{"formula": "pristine NiSi(010) in the Pnma setting with b as the smallest lattice parameter", "case": "Ti atom (bonded to 4 I, and to 3 Si and 4 Ni of the surface) of intact adsorbed TiI4, coverage 0.89 per nm²", "xc": "PBEsol ΔSCF on r²SCAN+rVV10 geometries", "remark": "not checked against measurements; the thin slab distorts; the surface is metastable, as it has a lower form; partly dissociated, with a bond stretched by over 18%; at best metastable, as a reacted form is lower; less sure for a transition metal in a compound", "core-level Ti 2p3/2 binding-energy shift (relative to Ti bonded to 4 I in gaseous titanium tetraiodide, after adding the adsorbate-free surface's work function) [eV]": -3.64}
{"formula": "pristine Mo(110)", "case": "band of the umbrella of CH3 bonded to Si (one mode per cell) at the reacting site after the step SiHMe3 → SiMe3* + H*, 1.1 nm² cell", "xc": "r²SCAN+rVV10", "remark": "such values missed their lab check in r2SCAN+rVV10; the product may have lower forms", "ν̃_harm [cm^-1]": 1245, "vibrational wavenumber in the harmonic approximation with hydrogen exchanged for deuterium [cm^-1]": 972}
{"formula": "Si4O5N2/Si(001) interface", "case": "O atom (bonded to 2 Si at 1.65 to 1.67 Å with an angle of 143°; 2.4 Å from the defect's centre; 0.4 Å into the Si from the interface) at interstitial H (charge 0; spin moment 1 μB; at the interface) in a stack", "xc": "PBEsol ΔSCF on HSE06 geometries", "remark": "atoms' shifts narrowly missed their lab check; one small model of the interface; atoms move off their sites", "initial-state component of the O 1s CLS vs. the same atom in the defect-free cell [eV]": 0.34, "O 1s chemical shift due to final-state effects, relative to the same atom in the defect-free system [eV]": -0.10}
{"formula": "surface step chd* → cyclo[CH2CHCHCHCHCH]* + H* on the Rh(111) surface carrying 7.9 preadsorbed CO per nm²", "case": "1.01 nm² cell, chd: 1,3-cyclohexadiene", "xc": "RPBE//rev-vdW-DF2", "remark": "the reactant is unbound in this method, so this means little", "E_a from the adsorbed reactant [eV]": 0.37}
{"formula": "gaseous SnCl2(NEtMe)", "case": "name: dichloro(ethylmethylamido)tin", "xc": "binary-encounter-Bethe (BEB) theory on G0W0 levels//ωB97X-D3(BJ)", "remark": "not checked against measurements", "Maxwellian electron-impact ionization rate coefficient at T_e = 2 eV [m³/s]": 7.6e-16, "Maxwellian electron-impact ionization rate coefficient at T_e = 3 eV [m³/s]": 5.8e-15, "Maxwellian electron-impact ionization rate coefficient at T_e = 5 eV [m³/s]": 3.5e-14, "Maxwellian electron-impact ionization rate coefficient at T_e = 10 eV [m³/s]": 1.7e-13}
{"formula": "parallel-stacked MgCl2 (top)/PtSe2 (bottom) bilayer in the AbC AbC configuration", "case": "sites lettered from the bottom, anions in capitals, strained to a common lattice", "xc": "HSE06 on r²SCAN+rVV10 geometries", "remark": "not checked against measurements", "theoretical band gap E_g [eV]": 1.90}
{"formula": "aminated monoclinic HfO2(001), with 3.8 bridging NH2 and 3.8 bridging OH per nm²", "case": "O atom (in C7H5CoO2; bonded to C, and to 2 Hf of the surface) of reacted CoCp(CO)2 (turned into C7H7CoNO2 (with NH2 from the slab, on Hf)), coverage 0.95 per nm²", "xc": "HSE06 ΔSCF on r²SCAN+rVV10 geometries", "remark": "not checked against measurements; the surface is metastable, as it has a lower form; other products may be lower; less sure, as electrons probably drifted into a level that the hole pulls down", "core-level O 1s binding-energy shift (relative to O bonded to C in gaseous CoCp(CO)2) [eV]": -2.76}
{"formula": "OH-terminated α-cristobalite SiO2(101) with 4.9 single Si-OH groups per nm²", "case": "band of the antisymmetric C-H stretch of CH3 bonded to In (4 modes per cell) at the reacting site after the step Hf-O-H* + InMe3 → Hf-O-InMe2* + CH4 (earlier: HfCl4 binds at O-H and loses Cl as HCl, then H2O replaces the grafted group's Cl with OH, releasing HCl (three times)), 1.6 nm² cell", "xc": "PBEsol", "remark": "not checked against measurements; noisy force constants; the product may have lower forms; rough, from few k-points", "IR band intensity per simulation cell (sum over both field directions parallel to the surface) [km/mol]": 13}
{"formula": "short-circuited Ru/wz-AlN/Ru heterostructure with all layers (0001)-oriented", "case": "8 cation planes thick, hcp Ru strained to fit the film, abrupt single-domain model, with 2/3 N added for each outermost cation at its top interface, polarized toward the top interface", "xc": "LDA on r²SCAN+rVV10 geometries", "remark": "not checked against measurements; includes any change in the interface's reconstruction", "energy relative to the stoichiometric interface (N2 reference at 0 K, uncorrected) [eV per N added]": -1.31}
{"formula": "niobium disilicide (NbSi2)", "sg": "P6222", "case": "Be_Nb center", "xc": "optB86b-vdW on r²SCAN geometries", "remark": "not checked against measurements", "solution energy of Be relative to bulk Be and bulk Nb [eV]": 3.63}
{"formula": "beta-Ga2O3", "case": "Tc atom occupying a Ga lattice site, charge +3, spin 1/2, on the Ga site with 4 O at a mean 1.84 Å, about Cs symmetry, nucleus: Ga with 6 O at 1.90 to 2.23 Å, 3.55 Å from the atom with the most spin, mean of 2 alike", "xc": "r²SCAN on HSE06 geometries", "remark": "the isotropic part lacks core polarization; in a test radical the isotropic part was over 25% off the all-electron value", "gallium-69 contact hyperfine constant [MHz]": 31.0, "axial hyperfine coupling constant b of ⁶⁹Ga (with A∥ = a + 2b) [MHz]": 2.42}
{"formula": "Co(iPr-dad)2 adsorbed on Co/Si-terminated CoSi(100) precovered with 15.4 Si per nm²", "case": "1.56 nm² cell, iPr-dad: 1,4-diisopropyl-1,4-diazabutadiene", "xc": "RPBE//rev-vdW-DF2", "remark": "the same calculation in rev-vdW-DF2 missed its lab check on clean surfaces; the surface itself rearranges; an adsorbed state may be short-lived; the layer is metastable", "adsorption energy ΔE_ads (exothermic negative) [eV]": 0.09}
{"formula": "amorphous Zr2Al2O7", "case": "reaction Al-O + H2 → Al-H + H-O of one molecule with one Al-O bond, at one 1.81 Å bond picked for a low transition state, with the attacked Al bonded to 5 O, and the leaving O to 1 Al and 2 Zr at angles of 101° and 125° to the bond", "xc": "rev-vdW-DF2 on r²SCAN+rVV10 geometries", "remark": "barely checked against measurements; a learned potential made the glass; other bonds change too; probably about 0.2 eV too low, to judge by coupled cluster on molecules; the search is unsure in glasses with a metal; the attacked bond doesn't fully break", "energy of the activated complex relative to the free gas and the bare glass [eV]": 1.42, "reaction barrier measured from the molecule's most stable state beside the bond [eV]": 0.77}
{"formula": "polar orthorhombic (Pca21) HfO2 with Gd on 6.25% of the cation sites and compensating vacancies on 1.56% of the O sites", "case": "(111) film at -1% biaxial strain, one quasi-random Hf30Gd2O63 cell, lowest unconstrained path found for polarization reversal in 32 formula units", "xc": "HSE06 on r²SCAN+rVV10 geometries", "remark": "4f levels left out", "theoretical band gap E_g (at the transition state) [eV]": 5.22}
{"formula": "gas-phase ion-pair formation e⁻ + AlMe(NMe2)2 → AlMe(NMe2)⁻ + NMe2⁺ (rearranged) + e⁻", "xc": "B2GP-PLYP-D3(BJ)//ωB97X-D3(BJ)", "remark": "not checked against measurements", "0 K thermochemical threshold energy [eV]": 8.74}
{"formula": "α-aluminum oxide", "sg": "R-3c", "case": "Ca_Al–H_i pair, charge -1, spin 1/2, about C1 symmetry, nucleus: Ca with 6 O at 2.07 to 2.29 Å, part of the defect, 2.71 Å from the atom with the most spin", "xc": "PBEsol on HSE06 geometries", "remark": "this charge is never the stable one", "C_Q(⁴³Ca) [MHz]": -3.99, "Voronoi spin population of the atom [electrons]": -0.002}
{"formula": "gaseous RuH(hfac)(CO)2⁻", "case": "doublet, anion of: dicarbonyl(hexafluoroacetylacetonato)hydridoruthenium", "xc": "ωB97X-D3(BJ)", "Hirshfeld spin density on the hexafluoroacetylacetonato (hfac) ligand": 0.98, "Hirshfeld spin density on each carbonyl ligand": 0.00}
{"formula": "a-InZnO (In:Zn = 5:1)", "case": "O atom (neighbours In at 2.15 Å (which has 5 O), In at 2.19 Å (6 O), In at 2.19 Å (6 O), In at 2.38 Å (6 O); 3.39 Å from the defect) at an O vacancy holding one H (charge +1; as H on metal; the missing O was bonded to 2 In and 1 Zn; nearest metals Zn at 1.9 Å, In at 2.2 Å, In at 2.6 Å, Zn at 2.7 Å and In at 3.3 Å)", "xc": "LAK on r²SCAN geometries", "remark": "such values missed their lab check; a learned potential made the glass; includes a lasting rearrangement of the glass", "¹⁷O quadrupolar coupling constant C_Q [MHz]": -1.63, "EFG asymmetry parameter η": 0.13}
{"formula": "gallium(III) arsenide (GaAs)", "sg": "F-43m", "case": "Cu_Ga at the Ga core of the Lomer edge dislocation, Burgers vector 1/2⟨110⟩, line along ⟨110⟩, glide plane (001), core structure: 5/7 ring, one defect per 16.0 Å of line", "xc": "HSE06 on r²SCAN geometries", "remark": "not checked against measurements; includes the potential of a charged line, which depends on the cell; the crystal between the cell's cores is strongly sheared", "core-site defect level (+2/-1) above bulk E_v [eV]": 0.40}
{"formula": "gas-phase dissociative ionization e⁻ + IrCp(vtms)(CO) → IrCp(CO) + SiMe3(vinyl)⁺ + 2 e⁻", "case": "vtms: vinyltrimethylsilane", "xc": "ωB97M-V//ωB97X-D3(BJ)", "remark": "not checked against measurements; a ground state's spin is unsure", "0 K thermochemical threshold energy [eV]": 11.79}
{"formula": "diamond cubic Si", "sg": "Fd-3m", "case": "Au on Si's site next to In on Si's site, charge 0, spin 1, about C3v symmetry, nucleus: Si with 4 Si at 2.35 to 2.36 Å, 7.73 Å from the atom with the most spin, mean of 6 alike", "xc": "HSE06", "remark": "the ground state is unsure; the isotropic part lacks core polarization", "²⁹Si A-tensor principal component of least magnitude [MHz]": -1.79, "²⁹Si hyperfine parameter A_2 (principal values ordered by magnitude) [MHz]": -1.91, "largest-magnitude principal value of the ²⁹Si hyperfine tensor [MHz]": -4.56}
{"formula": "EtCp adsorbed on Al-terminated NiAl(100)", "xc": "optB88-vdW//rev-vdW-DF2", "remark": "the same calculation in rev-vdW-DF2 missed its lab check", "formation energy (reference species: CH4(g), H2(g)) [eV]": 4.58}
{"formula": "dissociation step *Ir(CH2CHCH2)(CO)3 → *Ir(CO)3 + *CH2CHCH2 on the (100) facet of Ir", "xc": "RPBE//rev-vdW-DF2", "remark": "this method puts whole depositions too far uphill", "energy of reaction with all species adsorbed separately [eV]": -0.61}
{"formula": "Cu diffusion along the Σ11 (332)[1-10] symmetric tilt grain boundary in fcc Al", "xc": "RPBE", "remark": "the same calculation in r2SCAN missed its lab check; may depend on the cell's width", "E_m of the Cu interstitial/interstitialcy along [11-3] [eV]": 1.21}
{"formula": "gaseous CoCp(CO)(NMe3)", "case": "name: carbonyl(cyclopentadienyl)(trimethylamine)cobalt", "xc": "ωB97M-V//ωB97X-D3(BJ)", "remark": "not checked against measurements; spin-contaminated", "VDE (fragmented anion, loosely held together) [eV]": 1.42}
{"formula": "MgZn7Se8", "sg": "F-43m", "case": "Sb on Se's site, an ordered alloy, on the 16e site with 4 Zn neighbours at a mean 2.47 Å", "xc": "DD-RSH-CAM", "remark": "this method missed its lab check", "(+/0) donor level above the valence band [eV]": 0.74, "(+/0) donor level below the conduction band [eV]": 2.46, "(0/-) acceptor level above the valence band [eV]": 1.47, "(0/-) acceptor level below the conduction band [eV]": 1.73}
{"formula": "amorphous In-Ga-Zn-O (In:Ga:Zn = 3:2:1)", "case": "Zn atom (bonded to 4 O at 1.97 to 2.04 Å), defect-free, quenched sample 8", "xc": "r²SCAN", "remark": "such values missed their lab check; a learned potential made the glass", "electric quadrupole interaction constant C_Q(⁶⁷Zn) [MHz]": -19.3, "EFG asymmetry parameter η": 0.51}
{"formula": "Cl-modified TiN(100) (1.4 Cl nm⁻² added to the bare surface)", "case": "recoil ejection of TiCl from the surface, kick along the outward normal to the group TiCl as a whole, which has 5 Ti-N bonds to the surface and whose Ti lies 2.35 Å below the highest atom, 0.71 nm² cell at 0 K, one trajectory after a recoil of 8.739 eV", "xc": "r²SCAN molecular dynamics", "normal kinetic energy of TiCl at 13.2 fs [eV]": 7.73, "normal kinetic energy of TiCl at 24.17 fs [eV]": 6.15, "normal kinetic energy of TiCl at 38.94 fs [eV]": 4.07, "normal kinetic energy of TiCl at 58.43 fs [eV]": 2.30, "normal kinetic energy of TiCl at 80.88 fs [eV]": 1.45, "normal kinetic energy of TiCl at 111.76 fs [eV]": 0.87}
{"formula": "amorphous In-Ga-Zn-O (In:Ga:Zn = 2:1:2)", "case": "O atom (bonded to 2 In, 1 Ga and 1 Zn; 3.13 Å from the defect) at an O vacancy with one H 2.1 Å away (charge -1; as H on metal; the missing O was bonded to 3 In and 1 Zn; the metals nearest to the vacant site are Zn at 1.7 Å, In at 1.7 Å, In at 2.1 Å, In at 2.6 Å and Zn at 3.6 Å)", "xc": "HSE06 on r²SCAN geometries", "remark": "such values missed their lab check; a learned potential made the glass; it may ionize in a larger cell; metals trap two of the electrons, and in HSE06 such forms are almost never as stable as charge +1", "¹⁷O quadrupolar coupling constant C_Q [MHz]": -3.58}
{"formula": "gas-phase dissociative electron attachment e⁻ + W(CO)4(PMe3) → W(CO)3(PMe3)⁻ + CO", "xc": "ωB97M-V//ωB97X-D3(BJ)", "remark": "not checked against measurements", "0 K thermochemical threshold energy [eV]": 0.66}
{"formula": "NH2 adsorbed on the clean RuO2(110) surface", "case": "coverage 0.85 per nm², intact", "xc": "r²SCAN+rVV10", "remark": "this method missed its lab check; the slab's magnetism is unchecked; the slab's magnetism is probably much exaggerated", "adsorbate binding energy E_b (more negative = stronger binding) [eV]": -2.57}
{"formula": "HfZrO4", "sg": "Pc", "case": "La on Hf's site next to Mg on Hf's site, polar orthorhombic phase, Hf and Zr in alternate (001) planes, charge 0, spin 1/2, about C1 symmetry, nucleus: Mg with 6 O at 2.00 to 2.27 Å, part of the defect, 3.09 Å from the atom with the most spin", "xc": "PBEsol on HSE06 geometries", "remark": "a lower, rearranged state exists", "²⁵Mg quadrupolar coupling constant C_Q [MHz]": 8.89, "Voronoi spin population of the atom [electrons]": 0.001}